Simulation summary

Within finite-field PBEsol, those unreacted Si-H bonds that were held in place (3 per cell) around the step SiH2(g) + H* → SiH3* (at a surface Si atom at a step's edge; with very narrow terraces) on H-terminated 4H-SiC(000-1) with bilayer steps (A_cell = 2.6 nm²) (remark: not checked against measurements; each bond is taken as a local mode) is found to have a pre-reaction IR intensity summed over their stretching modes, with the field perpendicular to the surface of 17 km/mol. Those unreacted O-H bonds that were held in place (3 per cell) around the step O-HfCl3* + O → O-HfOCl2* + Cl (earlier: HfCl4 binds at O-H and loses Cl as HCl) on α-cristobalite SiO2(101) with 4.9 single silanols per nm² (1.6 nm² cell) was studied in finite-field PBEsol (remark: not checked against measurements; each bond is taken as a local mode), where its pre-reaction IR intensity summed over their stretching modes, with the field perpendicular to the surface equals 153 km/mol. Those unreacted Si-H bonds that were held in place (8 per cell) around the step SiH2Cl* → SiH* + HCl(g) (at two bonded surface atoms (Ge-SiH2Cl and Ge-H)) on otherwise H-saturated Si(110) surface (A_cell = 1.3 nm²) was studied in finite-field PBEsol (remark: not checked against measurements; each bond is taken as a local mode), where its pre-reaction IR intensity summed over their stretching modes, with the field perpendicular to the surface equals 43 km/mol.